Simulation summary

Calculations on K3Rb3H4Br2 in C2, No. 5 with PET-MAD-S 1.6 (machine-learned potential) (remark: without LO-TO splitting) yield a top optical phonon of 624 cm⁻¹.
With PET-OMAD-S (machine-learned potential), we obtain for SrPbTe2 in P4/mmm a volume of 35 Å³ per atom.
With TPSS, we obtain for MoIr in R-3m, No. 166 (remark: doubtful: it includes the strain energy of another functional's geometry) an energy relative to the Pmma structure of 214.8 meV/atom.
Calculations on Pb2ZrTiO6 in Fm-3m with r2SCAN+rVV10 yield a volume of 13 Å³ per atom.
With HSE06+D3(BJ), we obtain for SbNSe in P21/c, No. 14 (-1% (001) biaxial strain) a computed smallest direct gap of 1.640 eV.
With r²SCAN, we obtain for AgCu in P21/m, No. 11 a shortest distance from Cu to its first shell of neighbours of 2.494 Å and a longest distance from Cu to its first shell of neighbours of 3.034 Å.
With r2SCAN+SOC, we obtain for NbRh in Pmma, No. 51 an energy of formation of -0.5 eV per atom.
With LDA (VWN), we obtain for HfAlGe in Cmcm, No. 63 (-0.75% (001) biaxial strain) a density of states within about 0.2 eV of the Fermi level of 0.439 states/eV per atom.
With MACE-MPA-0 (machine-learned potential), we obtain for SrAuS2 in C2/m, No. 12 (remark: without LO-TO splitting) a top optical phonon of 314 cm⁻¹.
With LDA, we obtain for Sc5GaTe4 in I4/m, No. 87 (at 0.5 gigapascals) a density of states within about 0.2 eV of the Fermi level of 0.530 states/eV per atom.
With rev-vdW-DF2, we obtain for InGa7Te3Se5 in P3m1, No. 156 (+3% biaxial strain parallel to (0001), zero out-of-plane strain) an energy relative to the unstrained cell of 12.74 meV/atom and a mean in-plane stress, positive in tension of 2.430 GPa.
With GGA-PBEsol, we obtain for NbFe2Ni5 in I4/mmm, No. 139 (with the lattice vectors of CrFe2Ni5) a bulk modulus of 281 GPa.
With r2SCAN+rVV10, we obtain for Li2TaNbO6 in Imm2, No. 44 a hole mass (harmonic mean over directions) of 1.640 m_e.
Calculations on CdIrF6 in R-3, No. 148 with optB86b-vdW (remark: doubtful: it includes the strain energy of another functional's geometry) yield an energy of formation of -1.8 eV per atom.
Calculations on Pd8Sn2Bi in C2/m, No. 12 with r2SCAN+SOC yield a density of states within about 0.4 eV of the Fermi level of 0.429 states/eV per atom.
With MACE-MPA-0 (machine-learned potential), we obtain for W2Co8NiGa in P3m1, No. 156 an elastic constant C44 of 58.03 GPa, a Poisson's ratio (Hill average) of 0.343, a longitudinal speed of sound in a polycrystal of 5.243 km/s, a transverse speed of sound in a polycrystal of 2.562 km/s and an elastic Debye temperature of 375.9 K.
With LDA, we obtain for Ca2SnGeO6 in I4/m, No. 87 a computed smallest direct gap of 2.494 eV.
Calculations on Ca4Ni4Cd in C2/m, No. 12 (with the lattice vectors of Ca4Ni4Ga) with HSE06 yield a density of states within about 0.2 eV of the Fermi level of 0.356 states/eV per atom.
Calculations on Cu2HgGeSe3Te in Cm, No. 8 (uniaxial [010] strain of +1.2%) with HSE06 (remark: doubtful) yield a computed band gap of 0.4 eV.
With HSE06, we obtain for LiHg2AlSe4 in I-4, No. 82 a computed band gap of 1.9 eV.
With r²SCAN, we obtain for Au4Si in P4/nmm, No. 129 a computed band gap of 0.0 eV.
With revTPSS, we obtain for Mg8SnSi3O16 in Pm a computed smallest direct gap of 3.681 eV.
With TM, we obtain for Ba3ScRu2O9 in P-3m1 (remark: doubtful: it includes the strain energy of another functional's geometry) an energy of formation of -2.4 eV per atom.
Calculations on AsSb3S3Te3 in Pm with evGW0@r2SCAN yield a computed smallest direct gap of 0.456 eV.